With DFT-PBEsol, we obtain for Al_2 on bare β-Mo2N-type tetragonal W2N(001) (lowest-energy flat-lying configuration) (remark: the surface is metastable, as it has a lower form) a d_min(Al-Al) in the cluster of 2.89 Å, a nearest-neighbour distance to surface N of 1.95 Å, an overall charge state of the cluster from Bader charge analysis of 1.41 e, a total Hirshfeld spin moment of the cluster of 0.0 Bohr magnetons and an E_adh, frozen free-cluster reference (positive = bound) of 7.05 eV.
With r²SCAN+rVV10, we obtain for a cluster of 6 Al atoms on the clean β-Si3N4(0001) surface (lowest-energy flat-lying configuration) (remark: the surface is metastable, as it has a lower form; the flat form isn't level) a d_min(Al-Al) in the cluster of 2.49 Å, a nearest-neighbour distance to surface N of 1.83 Å, an overall charge state of the cluster from Bader charge analysis of 7.18 e, a total Hirshfeld spin moment of the cluster of 0.0 Bohr magnetons and an E_adh, frozen free-cluster reference (positive = bound) of 18.35 eV.